DFT results

Within r2SCAN meta-GGA, Sc_In in bixbyite indium oxide (C2 site of the In sublattice, net charge +2) is found to have a Sc–O interatomic distance (2 closest O neighbours) of 2.08 Å, a stretching force constant between scandium and each of its 2 nearest oxygen atoms of 5.9 eV/Å², an interatomic distance r(Sc–O) to the 3rd through 4th closest O atoms of 2.10 Å, a Sc–O bond-stretching force constant k (3rd–4th closest O atoms) of 4.2 eV/Å², a d(Sc–O) for the 5th–6th nearest O atoms of 2.11 Å and a bond-stretching force constant k between Sc and its 5th through 6th closest O atoms of 6.2 eV/Å².